compound, space group, functional, result
tetragonal CeCoIn5, No. 123, BLYP, m_spin(Ce) 0.90 μB; m_spin(Co) 0.33 μB
CeMoO4Cl, Pc, DFT (LDA), m_spin(Ce) 0.43 μB; m_spin(Mo) 0.03 μB
NaCl-type cerium nitride, -, r²SCAN+D3, m_spin(Ce) 0.57 μB